Simulation summary

According to transition-state theory on rev-vdW-DF2//r²SCAN+rVV10, the reaction Mo(CO)6 → Mo(CO)5* + CO* at a full inhibitor layer of pivalic acid (bound by tBuCOOH → C5H9O2* + ½ H2; 3.9 per nm²), less one molecule per cell, on clean (100)-oriented TiN surface (10 Pa gas pressure, 1.78 nm² cell) (remark: not checked against measurements; its electronic state is in doubt; with estimated vibrations) has a log10 of the net turnover frequency in s⁻¹ at 150 °C, neglecting competing reactions of -34.8, a log10 of the net turnover frequency in s⁻¹ at 250 °C, neglecting competing reactions of -28.5 and a log10 of the net turnover frequency in s⁻¹ at 350 °C, neglecting competing reactions of -24.2.
At the transition-state theory on optB88-vdW//r²SCAN+rVV10 level, the reaction HfCl4 → HfCl3* + Cl* at a full inhibitor layer of ethanol (bound by EtOH → C2H5O* + ½ H2; 7.8 per nm²) on bare cubic TaN(100), distorted (10 Pa gas pressure, 1.54 nm² cell) (remark: not checked against measurements; from a constrained structure, not a true saddle; its electronic state is in doubt; the final products' energy is unknown; the ideal slab's distortion is peculiar to this cell; with estimated vibrations) shows a log10 of the net turnover frequency in s⁻¹ at 150 °C, neglecting competing reactions of -40.4, a log10 of the net turnover frequency in s⁻¹ at 250 °C, neglecting competing reactions of -32.9 and a log10 of the net turnover frequency in s⁻¹ at 350 °C, neglecting competing reactions of -27.7.
At the transition-state theory on r²SCAN+rVV10 level, the reaction Si-H* + HfCp(NMe2)3 → Si-NMe2* + HfH(C5H5)(NMe2)2 (HfCp(NMe2)3 = (cyclopentadienyl)tris(dimethylamido)hafnium) on β-Si3N4(0001) slab with coverages of 6.0 nm⁻² for Si-H and 6.0 nm⁻² for NH (10 Pa gas pressure, 1.50 nm² cell) (remark: this method missed its lab check on sticking probabilities; with estimated vibrations) shows a log10 of the net turnover frequency in s⁻¹ at 150 °C, neglecting competing reactions of -17.4, a log10 of the net turnover frequency in s⁻¹ at 250 °C, neglecting competing reactions of -15.2, a log10 of the net turnover frequency in s⁻¹ at 350 °C, neglecting competing reactions of -13.7 and a log10 of the net turnover frequency in s⁻¹ at 450 °C, neglecting competing reactions of -12.6.
At the transition-state theory on HSE06-D3(BJ)//r²SCAN+rVV10 level, the reaction Ge-H* + PH2(tBu) → Ge-PH2* + isobutane (PH2(tBu) = (tert-butyl)phosphine) on H/Si0.5Ge0.5(100)-(2×1) (two H per dimer, one on each atom) (10 Pa gas pressure, 1.22 nm² cell) (remark: r2SCAN+rVV10 missed its lab check on sticking probabilities; a lower path may exist; a structure isn't fully relaxed; one random arrangement of the alloy; with estimated vibrations) shows a log10 of the net turnover frequency in s⁻¹ at 150 °C, neglecting competing reactions of -30.4, a log10 of the net turnover frequency in s⁻¹ at 250 °C, neglecting competing reactions of -24.6, a log10 of the net turnover frequency in s⁻¹ at 350 °C, neglecting competing reactions of -20.7 and a log10 of the net turnover frequency in s⁻¹ at 450 °C, neglecting competing reactions of -17.8.